Simulation summary

Q: What does transition-state theory on rev-vdW-DF2//r2SCAN+rVV10 give for the reaction tBuCOOH → O2CtBu* + H* (by O-H scission, opening one of the surface's Si-N bonds; tBuCOOH = pivalic acid) on a-Si₃N₄ with an areal density of 4.3 per nm² for NH₂ and 4.3 per nm² for NH (surface cell area 1.16 nm², p = 10 Pa) (remark: this method missed its lab check on sticking probabilities; its edge-sharing tetrahedra may be unusually reactive; one patch of a glass that a learned potential made; the slab has a lower form)?
A: The Arrhenius activation energy of the reaction from the adsorbed state (250 °C) is 0.48 eV, the log10 of the rate constant of the reaction from the adsorbed state in s⁻¹ (250 °C) is 7.8, the log10 of the reverse rate constant in s⁻¹ (250 °C) is 5.5 and the log10 of the forward rate per site in s⁻¹, ignoring the reverse reaction (250 °C) is 3.1.

Q: What does transition-state theory on r2SCAN+rVV10 give for the reaction [CH3O3S]* + MoCl5 → Cl* + [CH3O3S]MoCl4 at a full inhibitor layer of methanesulfonic acid (bound by MeSO3H + OH* → CH3SO3* + H2O; 3.4 per nm²), less one molecule per cell, on amorphous SiO₂ film surface with an areal OH density of 4.1/nm² (surface cell area 1.45 nm², p = 10 Pa) (remark: not checked against measurements; a higher saddle may lie on the way; from a constrained structure, not a true saddle; one patch of a glass that a learned potential made; the slab has a lower form; with estimated vibrations)?
A: The Arrhenius activation energy of the reaction from the adsorbed state (400 °C) is 1.41 eV, the log10 of the prefactor of the reaction from the adsorbed state in s⁻¹ (400 °C) is 13.2, the log10 of the rate constant of the reaction from the adsorbed state in s⁻¹ (400 °C) is 2.6, the log10 of the reverse rate constant in s⁻¹ (400 °C) is 7.8 and the log10 of the reaction probability per collision (400 °C) is -8.6.